DFT results

[HSE06] cesium trifluorostannate (space group Pm3̄m, no. 221): calculated band gap = 2.28 eV
[TPSS] ZnMnTe2 (space group Pmmm) (remark: doubtful: it includes the strain energy of another functional's geometry): heat of formation = -0.14 eV per atom
[PBEsol] ordered Hf₀.₅Zr₀.₅O₂ (space group P2₁/m, no. 11), +1.6% biaxial strain in the (001) plane, other dimensions held: strain energy = 6.381 meV/atom, ⟨σ∥⟩ (tension positive) = 6.106 GPa
[PET-OMat-S+D3(BJ) (machine-learned potential)] ordered AlP₀.₅As₀.₅ (space group Cm, no. 8): θD from elastic constants = 442.3 K
[PBEsol] SrCd₂As₂ (space group P3̄m1, no. 164), +3% uniaxial strain along [1-100], other dimensions held: average nearest-neighbor distance = 2.819 Å, distance from cadmium to the closest atom in its first coordination shell = 2.731 Å, longest center-to-vertex distance in the Cd coordination polyhedron = 2.814 Å
[Stillinger-Weber (force field)] zinc-blende ZnS (space group F-43m), +2.4% biaxial strain in the (001) plane: strain energy = 5.820 meV/atom, ⟨σ∥⟩ (tension positive) = 2.024 GPa
[LDA] Ge₅SSe₂Te₂ (space group Cm, no. 8), -4.5% biaxial strain in the (001) plane, other dimensions held: strain energy = 36.89 meV/atom, ⟨σ∥⟩ (tension positive) = -6.392 GPa
[PBEsol] Pt₃Cu₂Hg₃ (space group P4mm, no. 99), -0.5% biaxial strain in the (001) plane: out-of-plane strain ε⊥ for the (001) orientation = 0.788 %